Within r²SCAN, SrMg2Au4 [I4/mmm] is found to have an absorption of a small sphere in water (400 to 700 nm) of 18 μm²/μm³ and an absorption of a small sphere in water (700 to 1350 nm) of 4.9 μm²/μm³.

LaSc2Ag2Sn2 [R-3m] was studied in r²SCAN, where its absorption of a small sphere in water (400 to 700 nm) equals 13 μm²/μm³ and its absorption of a small sphere in water (700 to 1350 nm) equals 4.2 μm²/μm³.

Within r²SCAN, Mg3Ru2IrSn3 [P-62m] is found to have an absorption of a small sphere in water (400 to 700 nm) of 17 μm²/μm³ and an absorption of a small sphere in water (700 to 1350 nm) of 6.6 μm²/μm³.

ThGe2 (thorium digermanide) [Cmcm] was studied in r²SCAN, where its absorption of a small sphere in water (400 to 700 nm) equals 14 μm²/μm³ and its absorption of a small sphere in water (700 to 1350 nm) equals 4.8 μm²/μm³.